DFT results

PBE predicts that an I atom occupying a Se lattice site (next to 3 Hf) in trigonal HfZrSe2Te2 (P3m1) (1/8 substitution) (remark: doubtful) has a density of states within about 0.4 eV of the Fermi energy of 0.244 states/eV per atom.
PBEsol predicts that Sn substituting for Ta in TaNbC2 (P3m1) (1 in 9) has a density of states within about 0.4 eV of the Fermi energy of 0.611 states/eV per atom.
LAK gives a neutral Ni-on-B antisite defect in tetragonal LaNi2B2C (I4/mmm) (supercell of 30 atoms) a density of states within about 0.4 eV of the Fermi energy of 0.358 states/eV per atom.
PW91 gives Sb substituting for Se (next to 2 Ta and 1 Zr) in a sheet of HfZrTaSe6 (1 in 18) a density of states within about 0.4 eV of the Fermi energy of 0.302 states/eV per atom.